Simulation summary

Task: estimate the r2SCAN+rVV10 result for ScIn3Se6 [P3m1].
Answer: net magnetic moment μ 0.00 μB/atom

Q: What does r²SCAN give for ZrSi2N4 [P31]?
A: The net magnetic moment μ is 0.00 μB/atom.

Q: What does r²SCAN give for TaV2C2 [P21/m]?
A: The net magnetic moment μ is 0.00 μB/atom.

Task: estimate the r2SCAN+U+rVV10 result for V2WO7 [P21/c] (remark: the magnetic order is undecided).
Answer: net magnetic moment μ 0.00 μB/atom

Task: estimate the r2SCAN+rVV10 result for Ag11Au5Te8 [C2].
Answer: net magnetic moment μ 0.00 μB/atom

Task: estimate the r2SCAN+rVV10 result for VTeF [P42/mmc].
Answer: net magnetic moment μ 0.67 μB/atom

Task: estimate the r²SCAN result for Zr2Mn5Sn3 [Cm] (remark: the magnetic order is undecided).
Answer: net magnetic moment μ 0.00 μB/atom

Q: What does r²SCAN give for BaSrCa2Si2 [Pmn21]?
A: The net magnetic moment μ is 0.00 μB/atom.

Q: What does r²SCAN give for Li3Ca2SbO6 [C2/m]?
A: The net magnetic moment μ is 0.00 μB/atom.

Task: estimate the r2SCAN+U+rVV10 result for FePdSbO5 [Cc].
Answer: net magnetic moment μ 0.00 μB/atom

Task: estimate the r²SCAN result for MnGaSi [Imma].
Answer: net magnetic moment μ 0.00 μB/atom

Task: estimate the r²SCAN result for CaYMnC2 [Pnma].
Answer: net magnetic moment μ 0.00 μB/atom

Task: estimate the r2SCAN+rVV10 result for CdSn2As [P-3m1].
Answer: net magnetic moment μ 0.00 μB/atom

Q: What does r²SCAN give for FeTaO4 [Pmc21]?
A: The net magnetic moment μ is 0.00 μB/atom.

Task: estimate the r²SCAN result for Pr2ZnIn [Fm-3m] (remark: 4f moments left out).
Answer: net magnetic moment μ 0.00 μB/atom

Q: What does r2SCAN+U give for Mn7Fe16O32 [P-1]?
A: The net magnetic moment μ is 0.78 μB/atom.

Task: estimate the r²SCAN result for Lu3Be2Si3 [Cmcm].
Answer: net magnetic moment μ 0.00 μB/atom

Task: estimate the r2SCAN+U result for CaAgCoF6 [P-1].
Answer: net magnetic moment μ 0.00 μB/atom

Task: estimate the HSE result for Cr3O5 [C2/c].
Answer: net magnetic moment μ 0.00 μB/atom

Q: What does r²SCAN give for LiMgGaAlPbBi [P21/m]?
A: The net magnetic moment μ is 0.00 μB/atom.

Task: estimate the r²SCAN result for Fe2IrBe [P42/mmc].
Answer: net magnetic moment μ 1.50 μB/atom

Q: What does r²SCAN give for Ag2Mg2SiO5 [Ibam]?
A: The net magnetic moment μ is 0.00 μB/atom.

Q: What does r²SCAN give for MgSn(AsO4)2 [C2/m]?
A: The net magnetic moment μ is 0.00 μB/atom.

Task: estimate the r²SCAN result for InZrTaN4 [P41].
Answer: net magnetic moment μ 0.00 μB/atom